Calculated properties

- Cl1 Ge1 P1 Sn1, freestanding sheet: PBE ionization potential 5.5 eV
- cubic BaTiO₃ [Pm3̄m]: PBEsol (remark: doubtful) hole mass (harmonic mean over directions) 1.126 m_e